Simulation summary

| compound | space group | system | method | remark | isotropic ¹³C hyperfine coupling a [MHz] | axial ¹³C hyperfine coupling b (A∥ = a + 2b) [MHz] | net spin on the atom (in its Voronoi cell) [electrons] |
|---|---|---|---|---|---|---|---|
| 3C-SiC | F-43m | B on C's site next to B on Si's site, 3C polytype, charge +1, spin 1/2, about Cs symmetry, nucleus: C with 4 Si at 1.88 to 1.90 Å, 3.09 Å from the atom with the most spin, mean of 2 alike | PBEsol on HSE06 geometries | probably depends on the cell's size | 5.50 | 6.08 | 0.057 |
| cubic C | Fd-3m | (Be(C)–V(C)) defect complex, charge -2, spin 1, about C3v symmetry, nucleus: C with 4 C at 1.52 to 1.56 Å, 1.52 Å from the atom with the most spin, mean of 3 alike | DD-PBE0 on HSE06 geometries | - | -8.04 | 0.59 | -0.004 |